DFT results

formula  space group  functional  result
V₂CoO₆  P2₁/c  r2SCAN+U  pressure derivative of the band gap -21.1 meV/GPa; computed derivative of the band gap with respect to ln V 2.46 eV; computed V(∂E_g^dir/∂V) 2.47 eV; d ln μ/d ln V of the magnetic moment μ 0.09; bulk modulus −V(∂P/∂V) 117 GPa
InAlB₂O₆  R-3  r2SCAN  pressure derivative of the band gap 56.0 meV/GPa; computed derivative of the band gap with respect to ln V -10.7 eV; computed V(∂E_g^dir/∂V) -10.8 eV; bulk modulus −V(∂P/∂V) 192 GPa